| formula | functional | remark | diffusion barrier of the Al interstitial or interstitialcy along [1-50] [eV] |
|---|---|---|---|
| Al diffusion along the Σ13 (510)[001] symmetric tilt grain boundary in fcc Cu | GGA-PBEsol | the same calculation in r2SCAN missed its lab check; may depend on the cell's width | 2.06 |